{"formula": "HfZr2Pd4Sb4", "sg": "I-42m", "case": "electrons", "xc": "HSE06 with spin–orbit coupling", "Seebeck coefficient at 600 K (doping 1e+18 per cm³) [μV/K]": -523, "Seebeck coefficient at 600 K (doping 1e+19 per cm³) [μV/K]": -336, "Seebeck coefficient at 600 K (doping 1e+20 per cm³) [μV/K]": -200, "Seebeck coefficient at 600 K (doping 1e+21 per cm³) [μV/K]": -93}